Formula; Symmetry; Theory; Result
triclinic Co3TeO8; No. 1; r2SCAN+U; "mean Bader basin volume (Co) 7.0 Å³; mean Bader basin volume (Te) 8.3 Å³; mean Bader basin volume (O) 10.2 Å³"
Ba2PdGe2; C2/m; r²SCAN; "mean Bader basin volume (Ba) 29.1 Å³; mean Bader basin volume (Pd) 27.1 Å³; mean Bader basin volume (Ge) 30.0 Å³"
hexagonal In2RhHf6; No. 189; r²SCAN; "mean Bader basin volume (Hf) 18.6 Å³; mean Bader basin volume (Rh) 25.2 Å³; mean Bader basin volume (In) 27.3 Å³"
tetragonal Al9Pt2Y; No. 141; r²SCAN; "mean Bader basin volume (Y) 17.2 Å³; mean Bader basin volume (Pt) 34.9 Å³; mean Bader basin volume (Al) 12.5 Å³"
RhCuGe; P4/nmm; r²SCAN; "mean Bader basin volume (Rh) 16.3 Å³; mean Bader basin volume (Cu) 11.0 Å³; mean Bader basin volume (Ge) 13.1 Å³"
tetragonal Zn3Pd12Nb; No. 123; r²SCAN; "mean Bader basin volume (Nb) 12.4 Å³; mean Bader basin volume (Pd) 15.8 Å³; mean Bader basin volume (Zn) 11.4 Å³"
Zr3Ru2Ga4; C2/m; r²SCAN; "mean Bader basin volume (Zr) 15.0 Å³; mean Bader basin volume (Ru) 20.3 Å³; mean Bader basin volume (Ga) 18.0 Å³"
trigonal ZnMg2O3; No. 164; r²SCAN; "mean Bader basin volume (Mg) 4.5 Å³; mean Bader basin volume (Zn) 8.5 Å³; mean Bader basin volume (O) 13.1 Å³"
monoclinic AgAl2O7B2; No. 5; r²SCAN; "mean Bader basin volume (Ag) 15.4 Å³; mean Bader basin volume (Al) 3.6 Å³; mean Bader basin volume (B) 1.6 Å³; mean Bader basin volume (O) 17.0 Å³"
tetragonal Sn2Rh2Ba; No. 139; r²SCAN; "mean Bader basin volume (Ba) 26.7 Å³; mean Bader basin volume (Rh) 22.5 Å³; mean Bader basin volume (Sn) 24.9 Å³"
tetragonal PaCl4F; No. 87; r2SCAN+rVV10; "mean Bader basin volume (Pa) 17.4 Å³; mean Bader basin volume (Cl) 33.1 Å³; mean Bader basin volume (F) 16.4 Å³"
hexagonal La2O2CN2; No. 194; r²SCAN; "mean Bader basin volume (La) 19.5 Å³; mean Bader basin volume (C) 8.4 Å³; mean Bader basin volume (O) 15.0 Å³; mean Bader basin volume (N) 19.4 Å³"
tetragonal InCa2Ge2; No. 127; r²SCAN; "mean Bader basin volume (Ca) 14.7 Å³; mean Bader basin volume (In) 31.2 Å³; mean Bader basin volume (Ge) 29.8 Å³"
triclinic Pu2Te4O11Cl2; No. 2; r2SCAN+U; "mean Bader basin volume (Pu) 16.0 Å³; mean Bader basin volume (Te) 20.1 Å³; mean Bader basin volume (Cl) 32.6 Å³; mean Bader basin volume (O) 16.1 Å³"
TlIn5Cl6; C2/m; r2SCAN+rVV10; "mean Bader basin volume (Tl) 33.1 Å³; mean Bader basin volume (In) 28.5 Å³; mean Bader basin volume (Cl) 30.8 Å³"
monoclinic TaCsI6; No. 15; r2SCAN+rVV10; "mean Bader basin volume (Cs) 39.3 Å³; mean Bader basin volume (Ta) 14.3 Å³; mean Bader basin volume (I) 45.0 Å³"
orthorhombic Rh3LaBP; No. 63; r²SCAN; "mean Bader basin volume (La) 20.5 Å³; mean Bader basin volume (Rh) 18.1 Å³; mean Bader basin volume (B) 7.4 Å³; mean Bader basin volume (P) 15.7 Å³"
Sc6Ge2SbTe3; C2/m; r²SCAN; "mean Bader basin volume (Sc) 12.1 Å³; mean Bader basin volume (Ge) 32.9 Å³; mean Bader basin volume (Sb) 37.1 Å³; mean Bader basin volume (Te) 38.0 Å³"
tetragonal AlGaCu4Ti2; No. 123; r²SCAN; "mean Bader basin volume (Ti) 10.1 Å³; mean Bader basin volume (Cu) 15.7 Å³; mean Bader basin volume (Ga) 14.7 Å³; mean Bader basin volume (Al) 8.7 Å³"
rhombohedral AuLa8As3Te4; No. 166; r2SCAN+rVV10; "mean Bader basin volume (La) 23.9 Å³; mean Bader basin volume (Au) 38.1 Å³; mean Bader basin volume (As) 36.0 Å³; mean Bader basin volume (Te) 42.4 Å³"
trigonal Mo2ZnBaO8; No. 164; r²SCAN; "mean Bader basin volume (Ba) 24.6 Å³; mean Bader basin volume (Zn) 8.5 Å³; mean Bader basin volume (Mo) 11.3 Å³; mean Bader basin volume (O) 17.5 Å³"
orthorhombic AgYS2; No. 62; r²SCAN; "mean Bader basin volume (Ag) 20.9 Å³; mean Bader basin volume (Y) 14.5 Å³; mean Bader basin volume (S) 27.9 Å³"
monoclinic C14H10Br2N2; No. 14; r2SCAN+rVV10; "mean Bader basin volume (C) 10.5 Å³; mean Bader basin volume (H) 6.2 Å³; mean Bader basin volume (N) 14.7 Å³; mean Bader basin volume (Br) 33.6 Å³"
rhombohedral Rb3B12H12Cl; No. 166; r²SCAN; "mean Bader basin volume (Rb) 28.2 Å³; mean Bader basin volume (B) 6.6 Å³; mean Bader basin volume (H) 10.6 Å³; mean Bader basin volume (Cl) 39.1 Å³"